First-principles data

hybrid DFT (HSE06) run on LiAuS₂ [C2/m, #12], (010)-oriented surface, film thickness 12.4 Å finished: average nearest-neighbour interatomic distance = 2.334 Å, smallest interatomic separation = 2.051 Å